According to DFT-r2SCAN, Y$_{2}$Fe$_{2}$Al intermetallic (Immm) has an average QTAIM charge of Y of 1.45 e, an average QTAIM charge of Fe of -1.40 e and an average QTAIM charge of Al of -0.09 e.
At the DFT-r2SCAN level, CaMg2Ni9 (R-3m) shows an average QTAIM charge of Ca of 1.33 e, an average QTAIM charge of Mg of 1.59 e and an average QTAIM charge of Ni of -0.50 e.
According to DFT-r2SCAN, PdAuSb$_{4}$ (palladium gold antimonide) (P2$_{1}$/c) has an average QTAIM charge of Pd of -0.52 e, an average QTAIM charge of Au of -0.69 e and an average QTAIM charge of Sb of 0.30 e.
According to DFT-r2SCAN, MgPtIn$_{5}$ intermetallic (P4/mmm) has an average QTAIM charge of Mg of 1.46 e, an average QTAIM charge of Pt of -1.27 e and an average QTAIM charge of In of -0.04 e.
According to r²SCAN+rVV10, Au2GaBr6 (C2/c) has an average QTAIM charge of Au of 0.37 e, an average QTAIM charge of Ga of 1.39 e and an average QTAIM charge of Br of -0.35 e.
According to r²SCAN+rVV10, C$_{24}$H$_{24}$Cl$_{2}$CuN$_{8}$O$_{10}$ (P$\bar{1}$) has an average QTAIM charge of Cu of 1.19 e, an average QTAIM charge of C of 0.33 e, an average QTAIM charge of O of -1.08 e, an average QTAIM charge of N of -1.03 e, an average QTAIM charge of H of 0.14 e and an average QTAIM charge of Cl of 3.31 e.
According to DFT-r2SCAN, Pd$_{3}$Tl$_{2}$S$_{2}$ (palladium thallium sulfide) (R$\bar{3}$m) has an average QTAIM charge of Pd of 0.04 e, an average QTAIM charge of Tl of 0.51 e and an average QTAIM charge of S of -0.57 e.
At the DFT-r2SCAN level, BiGaO$_{3}$ (bismuth gallium oxide) (Pnma) shows an average QTAIM charge of Bi of 1.97 e, an average QTAIM charge of Ga of 2.00 e and an average QTAIM charge of O of -1.32 e.
According to DFT-r2SCAN, Mn$_{3}$Co intermetallic (I4/mmm) has an average QTAIM charge of Mn of 0.19 e and an average QTAIM charge of Co of -0.56 e.
According to DFT-r2SCAN, YbIn$_{2}$ intermetallic (P6$_{3}$/mmc) has an average QTAIM charge of Yb of 1.27 e and an average QTAIM charge of In of -0.64 e.
According to DFT-r2SCAN, SnSiP3 (Pnma) has an average QTAIM charge of Sn of 0.98 e, an average QTAIM charge of Si of 1.97 e and an average QTAIM charge of P of -0.98 e.
At the r²SCAN+rVV10 level, monoclinic Tl3USe4 (P2/c) shows an average QTAIM charge of Tl of 0.56 e, an average QTAIM charge of U of 1.96 e and an average QTAIM charge of Se of -0.91 e.
At the DFT-r2SCAN level, BaMgIrO$_{6}$ (barium magnesium iridium oxide) (P312) shows an average QTAIM charge of Ba of 1.71 e, an average QTAIM charge of Mg of 1.76 e, an average QTAIM charge of Ir of 2.59 e and an average QTAIM charge of O of -1.01 e.
According to r²SCAN+rVV10, Au$_{2}$BaGeSe$_{4}$ (I222) has an average QTAIM charge of Ba of 1.53 e, an average QTAIM charge of Au of -0.04 e, an average QTAIM charge of Ge of 1.01 e and an average QTAIM charge of Se of -0.61 e.
At the r²SCAN+rVV10 level, C21H16O3 (P21) shows an average QTAIM charge of C of 0.12 e, an average QTAIM charge of H of 0.06 e and an average QTAIM charge of O of -1.18 e.
According to DFT-r2SCAN, orthorhombic SrPdPtAl5 (Imm2) has an average QTAIM charge of Sr of 1.37 e, an average QTAIM charge of Pd of -3.54 e, an average QTAIM charge of Pt of -4.21 e and an average QTAIM charge of Al of 1.28 e.